DFT (PBEsol) run on Au₄PO₄Br (C2/m) finished: volume = 16.3 Å³ per atom
PBE+D3(BJ) run on CuAu-ordered Ga₀.₅In₀.₅Sb finished: volume = 31.6 Å³ per atom